According to rev-vdW-DF2, SiH₃ on Si-terminated NbSi₂(101̄2) with 6.5 Br atoms per nm² preadsorbed (1.53 nm² cell) (remark: the surface itself rearranges) has a shortest Si-Nb distance (adsorbate Si, surface Nb) of 2.71 Å, a shortest bond from adsorbate Si to surface Si of 2.78 Å, a shortest H-Nb distance (adsorbate H, surface Nb) of 1.92 Å and a d_max(Si-H) within the adsorbate of 1.67 Å.